Computed values

MgZn3O4 (P63mc) was studied in r²SCAN, where its formation energy equals -1.95 eV per atom.